First-principles data

r²SCAN+rVV10 with HSE06 band edges gives the c-BN (110)/tetragonal Zn$_3$P$_2$ (100) interface, coincidence cell 2 a ΔE$_v$ (BN relative to Zn$_3$P$_2$) of -2.49 eV and a ΔE$_c$ (BN relative to Zn$_3$P$_2$) of 2.13 eV.